- Mn6IrPd in P-6m2, -1.6% uniaxial strain along [0001]: DFT (PBEsol) density of states within about 0.2 eV of the Fermi level 0.730 states/eV per atom
- RuIr in R-3m, applied [0001]–[1-100] shear of +2.4%: r2SCAN meta-GGA density of states within about 0.2 eV of the Fermi level 0.883 states/eV per atom, mean Fermi velocity 7.118 10⁵ m/s, energy relative to the unstrained cell 5.536 meV/atom, shear stress 5.259 GPa
- Ge3Sn in P-6m2: r2SCAN meta-GGA density of states within about 0.2 eV of the Fermi level 0.418 states/eV per atom
- Ag2PtGa in F-43m: DFT (PBE) density of states within about 0.2 eV of the Fermi level 0.341 states/eV per atom, mean Fermi velocity 10.25 10⁵ m/s, Drude plasma energy (mean over directions) 7.643 eV, resistivity times mean free path, ρλ (mean over directions) 8.789 10⁻¹⁶ Ω m², elastic constant C11 126.4 GPa, elastic constant C12 127.1 GPa
- ReSSe in P-3m1, -1% biaxial strain in the (0001) plane: PBE+D3(BJ) density of states within about 0.2 eV of the Fermi level 0.628 states/eV per atom, mean in-plane stress, positive in tension -1.238 GPa
- PdNi3SiGe3 in Pm: r2SCAN meta-GGA density of states within about 0.2 eV of the Fermi level 0.289 states/eV per atom
- Ag2In in P63/mmc, at 6 GPa: AM05 density of states within about 0.2 eV of the Fermi level 0.208 states/eV per atom
- WTaS4 in P-6m2, external pressure of 1.5 GPa: rev-vdW-DF2 density of states within about 0.2 eV of the Fermi level 0.391 states/eV per atom